First-principles data

Compound & System & Functional & Remark & Result \\
\hline
single Zn-for-Si substitution 5.4 Å under the terminating Sc plane of ScSi(010) & axes c < a < b & r²SCAN+rVV10 on rescaled rev-vdW-DF2 geometries & the same calculation in rev-vdW-DF2 missed its lab check on pure metals; run without spin, though it may be magnetic & E_f(Zn_Si) with respect to solid Zn and Si 1.03 eV \\
substitutional Ni on one Si site 0.6 Å below the Si-terminated C54-TiSi₂(111) surface & unit cell with a < b < c, Ni leaves the site during geometry optimization & RPBE on rescaled rev-vdW-DF2 geometries & the same calculation in rev-vdW-DF2 missed its lab check on pure metals; the clean surface is partly reconstructed & substitution energy relative to bulk Si and ferromagnetic bulk Ni 0.29 eV; E_seg (vs. equivalent site 4.4 Å deep, negative when this site is preferred) -0.31 eV \\
Cl in place of one Si atom in the top plane of the Si-terminated ZrSi2(021) surface & axes c < a < b, Cl relaxes off the site & RPBE on rescaled rev-vdW-DF2 geometries & the same calculation in rev-vdW-DF2 missed its lab check on pure metals & ΔE for host + HCl(g) → host with Cl replacing one Si + ½ H₂(g) + Si(s) -1.41 eV; E_seg (vs. equivalent site 5.6 Å deep, negative when this site is preferred) -3.98 eV \\
I in place of one Si atom 1.9 Å below the Co/Si-terminated CoSi2(110) surface & - & BEEF-vdW on rescaled rev-vdW-DF2 geometries & the same calculation in rev-vdW-DF2 missed its lab check on pure metals & ΔE for host + HI(g) → host with I replacing one Si + ½ H₂(g) + Si(s) 3.41 eV; E_seg (vs. equivalent site 3.8 Å deep, negative when this site is preferred) -0.26 eV \\
one tungsten atom incorporated on the cobalt sublattice of CoAl at 4.1 Å below the Al/Co-terminated (110) face & - & RPBE on rescaled rev-vdW-DF2 geometries & the same calculation in rev-vdW-DF2 missed its lab check on pure metals & W-on-Co substitutional formation energy E_form with chemical potentials from the elemental solids (Co ferromagnetic) 2.86 eV \\
Si-terminated MnP-type RhSi(011) with Ag substituted for one Rh atom 3.3 Å below the surface & c > a > b cell setting & r²SCAN+rVV10 on rescaled rev-vdW-DF2 geometries & the same calculation in rev-vdW-DF2 missed its lab check on pure metals & E_f(Ag_Rh) with respect to solid Ag and Rh 2.23 eV \\
one Ta-for-Al substitution 4.7 Å deep in θ-CuAl₂(001) with Al termination & - & BEEF-vdW on rescaled rev-vdW-DF2 geometries & the same calculation in rev-vdW-DF2 missed its lab check on pure metals & E_f(Ta_Al) with respect to solid Ta and Al 0.42 eV \\
single Hf-for-Mo substitution 2.4 Å under the terminating Si plane of Mo₃Si(110) & - & r²SCAN+rVV10 on rescaled rev-vdW-DF2 geometries & the same calculation in rev-vdW-DF2 missed its lab check on pure metals & E_f(Hf_Mo) with respect to solid Hf and Mo 0.06 eV; E_seg (vs. equivalent site 4.1 Å deep, negative when this site is preferred) 0.22 eV \\
Ti_Mo in MoSi₂(101̄1) (hexagonal, Si termination, site depth 1.2 Å) & - & RPBE on rescaled rev-vdW-DF2 geometries & the same calculation in rev-vdW-DF2 missed its lab check on pure metals & E_f(Ti_Mo) with respect to solid Ti and Mo -0.14 eV; E_seg (vs. equivalent site 4.6 Å deep, negative when this site is preferred) 0.08 eV \\
Cl in place of one Si atom in the top plane of the Si-terminated NiSi2(111) surface & Cl relaxes off the site & RPBE on rescaled rev-vdW-DF2 geometries & the same calculation in rev-vdW-DF2 missed its lab check on pure metals; metastable, as the impurity lies lower away from the site & ΔE for host + HCl(g) → host with Cl replacing one Si + ½ H₂(g) + Si(s) 0.63 eV; E_seg (vs. equivalent site 4.6 Å deep, negative when this site is preferred) -2.83 eV \\
substitutional Hf impurity at a lattice site 4.5 Å beneath the (111) surface of Pd & - & BEEF-vdW on rescaled rev-vdW-DF2 geometries & the same calculation in rev-vdW-DF2 missed its lab check on pure metals & E_f(Hf_Pd) with respect to solid Hf and Pd -4.08 eV \\
B in place of one Al atom 2.2 Å below the Al/Rh-terminated RhAl(110) surface & - & r²SCAN+rVV10 on rescaled rev-vdW-DF2 geometries & the same calculation in rev-vdW-DF2 missed its lab check on pure metals & energy change on replacing one aluminum atom with boron drawn from gaseous BH₃ less 3/2 H₂, the removed atom going to solid aluminum 1.70 eV; E_seg (vs. equivalent site 4.3 Å deep, negative when this site is preferred) -0.33 eV \\
substitutional C impurity at a lattice site 4.3 Å beneath the (111) surface of Rh & C moves off-site on relaxation & r²SCAN+rVV10 on rescaled rev-vdW-DF2 geometries & the same calculation in rev-vdW-DF2 missed its lab check on pure metals; the slab may have a lower magnetic state & substitution energy of C for Rh (C referenced to gas-phase CH₄ minus 2 H₂, Rh to solid Rh) 3.87 eV \\
Sn in place of one Al atom 5.3 Å below the Al-terminated Al3Ta(110) surface & - & r²SCAN+rVV10 on rescaled rev-vdW-DF2 geometries & the same calculation in rev-vdW-DF2 missed its lab check on pure metals & formation energy of substitutional Sn on the Al site (relative to bulk solid α-Sn and Al) 1.13 eV \\
Br in place of one N atom 2.1 Å below the TiN(100) surface & - & r²SCAN+rVV10 on rescaled rev-vdW-DF2 geometries & the same calculation in rev-vdW-DF2 missed its lab check on pure metals; run without spin, though it may be magnetic & substitution energy (Br taken from gaseous HBr minus ½ H2, N returned to gaseous NH3 minus 3/2 H2) 7.23 eV; E_seg (vs. equivalent site 4.3 Å deep, negative when this site is preferred) 0.47 eV \\
single Sn-for-Pt substitution 4.0 Å under the terminating Si plane of PtSi(011) & c > a > b cell setting & BEEF-vdW on rescaled rev-vdW-DF2 geometries & the same calculation in rev-vdW-DF2 missed its lab check on pure metals; metastable, as a structure with a displaced host atom lies lower & formation energy of substitutional Sn on the Pt site (relative to bulk solid α-Sn and Pt) 3.75 eV \\
S in place of one Si atom in the top plane of the Co/Si-terminated CoSi(100) surface & S relaxes off the site & RPBE on rescaled rev-vdW-DF2 geometries & the same calculation in rev-vdW-DF2 missed its lab check on pure metals; the clean slab may be magnetic & reaction energy for substituting S for Si, consuming H₂S(g) and releasing H₂(g) and Si(s) 0.29 eV \\
Co substituting for one Ir atom in the first layer of the Ir(111) surface & - & RPBE on rescaled rev-vdW-DF2 geometries & the same calculation in rev-vdW-DF2 missed its lab check on pure metals & substitution energy relative to bulk Ir and ferromagnetic bulk Co 0.15 eV; E_seg (vs. equivalent site 4.4 Å deep, negative when this site is preferred) 0.00 eV \\
F in place of one Cu atom 2.1 Å below the Cu(111) surface & - & BEEF-vdW on rescaled rev-vdW-DF2 geometries & the same calculation in rev-vdW-DF2 missed its lab check on pure metals & ΔE for host + HF(g) → host with F replacing one Cu + ½ H₂(g) + Cu(s) 1.54 eV; E_seg (vs. equivalent site 4.1 Å deep, negative when this site is preferred) -0.11 eV \\
S in place of one Ti atom 4.2 Å below the Al-terminated γ-TiAl(110) surface & indices of the four-atom cell & r²SCAN+rVV10 on rescaled rev-vdW-DF2 geometries & the same calculation in rev-vdW-DF2 missed its lab check on pure metals; the slab may have a lower magnetic state & reaction energy for substituting S for Ti, consuming H₂S(g) and releasing H₂(g) and Ti(s) 0.35 eV \\
In in place of one Ir atom 3.5 Å below the Si-terminated IrSi(011) surface & axes b < a < c & RPBE on rescaled rev-vdW-DF2 geometries & the same calculation in rev-vdW-DF2 missed its lab check on pure metals; a whole plane shifted sideways, so it may depend on the slab's size & energy change on replacing one iridium atom with indium drawn from gaseous InH₃ less 3/2 H₂, the removed atom going to solid iridium 0.14 eV \\
Ru_Al defect 4.9 Å beneath the Al/Sc-terminated (111) surface of Al₃Sc & - & r²SCAN+rVV10 on rescaled rev-vdW-DF2 geometries & the same calculation in rev-vdW-DF2 missed its lab check on pure metals & E_f(Ru_Al) with respect to solid Ru and Al -0.14 eV \\
La_Ta substitutional defect in amorphous Ru₅₀Ta₅₀ & mean value over the sites sampled & PBEsol on r²SCAN geometries & not checked against measurements; a learned potential made the glass; only 2 sites gave a value & substitutional defect formation energy (bulk La and bulk Ta reservoirs) 1.83 eV \\
substitutional Al at the Ni site 1.4 Å below the surface of Al-terminated NiAl(100) & - & BEEF-vdW on rescaled rev-vdW-DF2 geometries & the same calculation in rev-vdW-DF2 missed its lab check on pure metals; the clean slab may be magnetic & Al-on-Ni substitutional formation energy E_form with chemical potentials from the elemental solids (Ni ferromagnetic) 1.58 eV \\